## B8Ir5Na4Pd3 (P2, no. 3)
DFT-r2SCAN results
ΔEf: -0.34 eV per atom

## Co2MnSb2Ti (I-42d, no. 122)
DFT-PBE results
ΔEf: -0.33 eV per atom

## AsCs3O4 (I-43m, no. 217)
DFT-r2SCAN results
ΔEf: -1.73 eV per atom
experiment: AsCs3O4 (phase not stated): formation enthalpy = -1668.5 kJ/mol, or -2.1616 eV/atom (298.15 K)

## BrEuGd2O4 (P4/mmm, no. 123)
DFT-PBE results
ΔEf: -2.98 eV per atom

## GdISe (Pmmn, no. 59)
r2SCAN+rVV10 results
ΔEf: -1.91 eV per atom

## CeCsS2 (R-3m, no. 166)
DFT-r2SCAN results
ΔEf: -2.13 eV per atom

## Ni4Si7Y4 (Cmcm, no. 63)
DFT-r2SCAN results
ΔEf: -0.86 eV per atom

## MoO6Sr3 (R-3, no. 148)
DFT-PBEsol results
ΔEf: -2.70 eV per atom

## Cs3AcCl6 (P21/c)
DFT-PBE results
ΔEf: -2.25 eV per atom

## T2-B2SiV5
DFT-r2SCAN results
ΔEf: -0.76 eV per atom

## BaFe3LaO7 (Cmm2, no. 35)
r2SCAN+U results
ΔEf: -2.41 eV per atom

## BaBi2Mg2 (P-3m1, no. 164)
DFT-PBE results
ΔEf: -0.64 eV per atom

## Cl2CsLi (P3_221, no. 154)
r2SCAN+rVV10 results
ΔEf: -2.22 eV per atom

## Sr3Co2O5(OH)2·2H2O (P1)
r2SCAN+rVV10 results
ΔEf: -1.77 eV per atom

## CrRh6V (P4/mmm, no. 123)
DFT-r2SCAN results
ΔEf: -0.27 eV per atom

## Bi9I2 (P2_1/m, no. 11)
r2SCAN+rVV10 results
ΔEf: -0.11 eV per atom